Calculations on a Mo-on-Hf substitution in tetragonal BiHfMg (I4/mmm) (1 in 10) with mBEEF yield a DOS within ~0.4 eV of EF of 0.425 states/eV per atom. With DFT-r2SCAN, we obtain for a (010)-oriented monoclinic Cu₂SiTe₃ surface (Cc) (6.2 Å film) an E_vac − EF of 5.25 eV. Calculations on tetragonal Mo₂WO₆ (P4₂/mnm) with HSE03 yield a DOS within ~0.4 eV of EF of 0.282 states/eV per atom. Calculations on the (101) surface of rutile VO2 (P42/mnm) (7.2 Å film) with HSEsol yield a largest local spin magnetic moment μ_spin of 1.512 μ_B.